Simulation summary

Task: estimate the DD-PBE0 on HSE06 geometries result for Mn on Zr's site in monoclinic ZrO2 (P21/c) (charge +1, spin 2, about C1 symmetry, nucleus: Mn with 6 O at 1.83 to 2.05 Å, part of the defect and with the most spin) (remark: transition-metal guests' couplings missed their lab check; the orbital term is left out, and may be large).
Answer: isotropic ⁵⁵Mn hyperfine coupling a -98.5 MHz and axial ⁵⁵Mn hyperfine coupling b (A∥ = a + 2b) 6.06 MHz

Task: estimate the r²SCAN on HSE06 geometries result for Mn at the La position in A-type La₂O₃ (charge +1, spin 3/2, about Cs symmetry, nucleus: Mn with 4 O at 1.76 to 1.83 Å, part of the defect and with the most spin) (remark: transition-metal guests' couplings missed their lab check; this charge is never the stable one; the orbital term is left out, and may be large).
Answer: isotropic ⁵⁵Mn hyperfine coupling a -96.3 MHz and axial ⁵⁵Mn hyperfine coupling b (A∥ = a + 2b) -8.83 MHz

Task: estimate the r²SCAN on HSE06 geometries result for a substitutional Mn atom in cubic diamond (C) (charge 0, spin 1/2, about D2d symmetry, nucleus: Mn with 12 C at 1.76 to 2.57 Å, part of the defect and with the most spin) (remark: transition-metal guests' couplings missed their lab check; the orbital term is left out, and may be large).
Answer: isotropic ⁵⁵Mn hyperfine coupling a 20.5 MHz and axial ⁵⁵Mn hyperfine coupling b (A∥ = a + 2b) 119 MHz

Q: What does PBEsol on HSE06 geometries give for Mn at the Ga position next to Sc at the Ga position in α-GaN (charge -1, spin 5/2, about Cs symmetry, nucleus: Mn with 4 N at 2.06 to 2.08 Å, part of the defect and with the most spin) (remark: transition-metal guests' couplings missed their lab check; the orbital term is left out, and may be large)?
A: The isotropic ⁵⁵Mn hyperfine coupling a is -85.2 MHz and the axial ⁵⁵Mn hyperfine coupling b (A∥ = a + 2b) is -0.64 MHz.

Task: estimate the PBEsol on HSE06 geometries result for Mn at the Al position in α-Al₂O₃ (#167) (charge -1, spin 5/2, about C3 symmetry, nucleus: Mn with 6 O at 1.99 to 2.21 Å, part of the defect and with the most spin) (remark: transition-metal guests' couplings missed their lab check; the orbital term is left out, and may be large).
Answer: isotropic ⁵⁵Mn hyperfine coupling a -122 MHz and axial ⁵⁵Mn hyperfine coupling b (A∥ = a + 2b) -0.99 MHz

Task: estimate the DD-PBE0 on HSE06 geometries result for Mn at the Si position in zinc-blende SiC (3C polytype, charge -1, spin 2, about Cs symmetry, nucleus: Mn with 4 C at 2.01 to 2.02 Å, part of the defect and with the most spin) (remark: transition-metal guests' couplings missed their lab check; the orbital term is left out, and may be large).
Answer: isotropic ⁵⁵Mn hyperfine coupling a -66.5 MHz and axial ⁵⁵Mn hyperfine coupling b (A∥ = a + 2b) 5.05 MHz